Computed values

According to r²SCAN+SOC, Zn-site Al in Sr-Ir-Zn compound SrIrZn2 (space group P63/mmc, hexagonal) (1 of 16 replaced) has a D(E) averaged from about 0.4 eV below to about 0.4 eV above EF of 0.518 states/eV per atom.